titanium (space group P6₃/mmc), Ni on a lattice site (Ni_Ti) by r2SCAN -> magnetic moment on the Ni atom 0 Bohr magnetons, Ω_rel -8.6 Å3, nearest Ni–Ti separation 2.78 Å